| Crystal | Symmetry | System | Theory | Remark | Result |
|---|---|---|---|---|---|
| In2Ni3 | Fddd | - | r2SCAN meta-GGA | - | density of states N(E) averaged over approximately E_F ± 0.2 eV 0.628 states/eV per atom |
| NiTa2W3 | C2 | external pressure of 8 GPa | r2SCAN meta-GGA | - | density of states N(E) averaged over approximately E_F ± 0.2 eV 0.859 states/eV per atom |
| IrCuAl2 | Cmme | -1.6% uniaxial strain along [010] | HSE06 hybrid DFT | - | density of states N(E) averaged over approximately E_F ± 0.2 eV 0.054 states/eV per atom; ΔE vs. the undeformed cell 3.443 meV atom⁻¹; applied uniaxial stress (σ > 0 for tension) -5.173 GPa |
| Co6FePt | Cmmm | - | DFT (PBEsol) | - | density of states N(E) averaged over approximately E_F ± 0.2 eV 1.084 states/eV per atom; spin polarization ratio near the Fermi energy -66.42 %; G_H 105.3 GPa; VRH-averaged elastic modulus E 274.5 GPa; highest spin magnetic moment among all atomic sites 2.689 μ_B; Poisson's ratio (Voigt–Reuss–Hill average) 0.304 |
| C5NbSi3Ti | P3m1 | [0001] axis strained uniaxially by -0.5% | DFT (PBEsol) | - | density of states N(E) averaged over approximately E_F ± 0.2 eV 0.321 states/eV per atom; ΔE vs. the undeformed cell 0.333 meV atom⁻¹; applied uniaxial stress (σ > 0 for tension) -1.553 GPa |
| Ba2NiPdSb2 | P-6m2 | ε_biax = +1.2% in the (0001) plane | HSE06 hybrid DFT | doubtful: the cells may be in different spin or electronic states, so their differences needn't come from the stated change | density of states N(E) averaged over approximately E_F ± 0.2 eV 0.563 states/eV per atom; spin polarization ratio near the Fermi energy -40.22 %; highest spin magnetic moment among all atomic sites 0.250 μ_B; ΔE vs. the undeformed cell 3.201 meV atom⁻¹; avg. in-plane stress (+ = tension) 1.582 GPa |
| CoMnZn2 | I4/mmm | external pressure of 9 GPa | HSE06 hybrid DFT | - | density of states N(E) averaged over approximately E_F ± 0.2 eV 0.224 states/eV per atom; spin polarization ratio near the Fermi energy 13.25 %; highest spin magnetic moment among all atomic sites 3.851 μ_B |
| Ga2Hg2Sr | P4/nmm | ε_biax = +2% in the (110) plane | DFT (PBEsol) | doubtful | density of states N(E) averaged over approximately E_F ± 0.2 eV 0.351 states/eV per atom |
| Ag3Al5 | Cm | +2% (001) biaxial strain, out-of-plane dimension fixed | DFT-LDA | - | density of states N(E) averaged over approximately E_F ± 0.2 eV 0.289 states/eV per atom |
| As4Hf3 | C2/m | - | DFT (PBEsol) | - | density of states N(E) averaged over approximately E_F ± 0.2 eV 0.234 states/eV per atom |
| Co3Pt3Cu | Cm | - | DFT (PBEsol) | - | density of states N(E) averaged over approximately E_F ± 0.2 eV 0.985 states/eV per atom; spin polarization ratio near the Fermi energy -59.90 %; highest spin magnetic moment among all atomic sites 1.862 μ_B |
| As2Se2SnTe2 | I-4m2 | - | MN15-L | doubtful | density of states N(E) averaged over approximately E_F ± 0.2 eV 0.298 states/eV per atom |